First-principles data

1. NaMnF4 (space group P21/c, no. 14), (001) face, 5.6 Å film: PBEsol+U (remark: doubtful: it includes the strain energy of another functional's geometry) surface energy 0.37 J/m2
2. CoPdGe (space group P4/nmm, no. 129), (100) face, 8.9 Å film: LDA density of states within about 0.2 eV of the Fermi level 1.012 states/eV per atom, spin polarisation near the Fermi level -45.76 %, largest spin moment on one atom 0.919 μB
3. TaVN2 (space group Imm2, no. 44): PBE lattice constant a 2.874 Å, lattice constant b 5.550 Å, lattice constant c 4.939 Å, density 10.95 g/cm³, mean distance to the nearest neighbour 2.140 Å, shortest distance between two atoms 2.140 Å
4. Bi2Sb2Se3Te3 (space group Pm): PET-MAD-S 1.6+D3(BJ) (machine-learned potential) shear modulus (Hill average) 17.12 GPa, Young's modulus (Hill average) 43.34 GPa, Poisson's ratio (Hill average) 0.266
5. HfZr3O8 (space group Amm2, no. 38), Nb substitutional on Zr (site 2 of 2), 1 in 6: PBEsol calculated widest gap near the Fermi level 3.441 eV, calculated gap between filled and empty levels 0.000 eV
6. Ga3Ge2 (space group R-3m, no. 166), neutral Ge-on-Ga antisite defect (next to 9 Ga and 3 Ge), 35-atom cell: PBE mean outward shift of the defect site's first shell of neighbours -0.002 Å, largest shift of a host atom 0.042 Å
7. Al2PSb (space group P3m1, no. 156): PBEsol lattice constant a 4.097 Å, lattice constant c 6.766 Å
8. body-centered cubic Mo, substitutional Fe dopant, 12.5% Fe: PBE lattice constant a 3.130 Å, mean distance from the doped site to its 8 nearest neighbours 2.711 Å, change in volume per atom -3.057 %
9. In2Ga4P3As3 (space group P3m1, no. 156), Sn substitutional on In (next to 4 As), 1 in 6: PET-OMat-S (machine-learned potential) substitution energy 0.41 eV
10. In2SeS (space group P-6m2), Sb substituting for Se, 1 in 8: PBE+D3(BJ) substitution energy 2.08 eV
11. RbAu3Se2 (space group P-3m1, no. 164), Sb substitutional on Se, 25% Sb: PBEsol (remark: doubtful) lattice constant a 5.818 Å, lattice constant c 5.878 Å, change in volume per atom 2.020 %
12. Zr4CN3 (space group P2/m): PBEsol calculated band gap 0.00 eV